Simulation summary

compound, space group, system, experiment, theory, remark, result
TaPt₂Si₃, Pmc2₁, -, -, PBEsol, -, formation energy -0.7 eV/atom
TiV2NbSi8, Pmm2, -1% biaxial strain in the (001) plane, -, PBEsol, -, density of states within about 0.4 eV of the Fermi level 0.510 states/eV per atom
Ge₂STe, Pm, under biaxial strain of +0.8% in the (001) plane, -, PBE, -, lattice constant a 4.384 Å; lattice constant b 4.038 Å; lattice constant c 5.999 Å; density 4.801 g/cm³; mean distance to the nearest neighbour 2.565 Å; shortest distance from Ge to its first shell of neighbours 2.432 Å
Ba₃Zr₂S₄Te₃, I4mm, -, -, PBE, -, lattice constant a 5.114 Å; lattice constant c 29.68 Å; density 4.729 g/cm³; mean distance to the nearest neighbour 2.787 Å; shortest distance from Zr to its first shell of neighbours 2.361 Å; longest distance from Zr to its first shell of neighbours 2.784 Å
Re2WMoO12, P4mm, -, -, PBE+U, -, density of states within about 0.4 eV of the Fermi level 0.161 states/eV per atom
Hg₂GeSe₄, Aem2, -, -, PBE, -, density of states within about 0.4 eV of the Fermi level 0.101 states/eV per atom
alpha-AgSbS2, C2/c, "+1.5% uniaxial strain along [001], other dimensions held", "unstrained AgSbS2 (miargyrite, C2/c): band gap = 1.7 eV", PBE0@PBE, -, calculated smallest direct gap 3.010 eV
TaNb₂P₃, I4/mmm, -, -, PBEsol, -, volume 16 Å³/atom
Co2PI, P-6m2, -, -, PBE, -, density of states within about 0.2 eV of the Fermi level 0.808 states/eV per atom; mean Fermi velocity 2.928 10⁵ m/s
Cd₄ZnTe₅, Cm, under biaxial strain of -1% in the (001) plane, -, Stillinger-Weber (force field), -, volume 32 Å³/atom
ZrMoN₂, P6̄m2, -, -, r²SCAN+D3(BJ)+SOC, -, volume 11 Å³/atom
ZnGe₂HfO₅, P3m1, -, -, rVV10, doubtful, lowest optical phonon at the zone centre (negative if imaginary) 13.40 cm⁻¹